DFT results

Compound	Symmetry	Case	Functional	Remark	Result
intermetallic CuInSn	#131	in the AuInSn lattice	LDA	-	density of states within about 0.2 eV of the Fermi level 0.375 states/eV per atom
intermetallic BaSrGa2Sn2	#99	-	SevenNet-0 (machine-learned potential)	-	bulk modulus 33 GPa
intermetallic TiPd2	#139	+1% [100] uniaxial strain	HSE06	-	lowest optical phonon at the zone centre (negative if imaginary) 136.6 cm⁻¹
copper phosphide Cu3P2	#115	-	r²SCAN+SOC	-	volume 14 Å³/atom
BaNiRhP2	I-4m2	-	GGA-PBEsol	-	elastic constant C33 118.7 GPa; elastic constant C44 40.79 GPa; Poisson's ratio (Hill average) 0.352; longitudinal speed of sound in a polycrystal 4.341 km/s; transverse speed of sound in a polycrystal 2.077 km/s; elastic Debye temperature 262.9 K
AgBiOTe	#129	[001], [110] shear strain component = +1.5%	r²SCAN	doubtful: the cell may not be fully relaxed	lowest optical phonon at the zone centre (negative if imaginary) 14.27 cm⁻¹
intermetallic Cd5Ag	#187	-	vdW-DF-cx	-	volume 20 Å³/atom
strontium palladium hydride SrPdH6	#166	-	DD-r²SCANH	-	calculated smallest direct gap 4.155 eV
Ba2CuO2F2	I4/mmm	-	GGA-PBEsol	-	volume 16 Å³/atom
Pb2HfZrO6	P1	at 6 GPa	GGA-PBEsol	-	volume 14 Å³/atom
γ-Ni2O4Si	-	-0.8% isotropic strain within the (110) plane	TASK	-	net moment 0.6 μB/atom
intermetallic HfPd3Zn2	#123	-	r²SCAN+D3(BJ)	-	density of states within about 0.4 eV of the Fermi level 0.399 states/eV per atom